{"formula": "YZnAsO", "sg": "P4/nmm", "case": "neutral missing Y atom, in the yttrium-rich limit", "xc": "r2SCAN", "defect formation energy [eV]": 7.7}
{"formula": "VAs2", "sg": "C2/m", "case": "neutral As vacancy, site 4i at 0.15 0 0.53, As-rich", "xc": "r2SCAN", "defect formation energy [eV]": 2.0}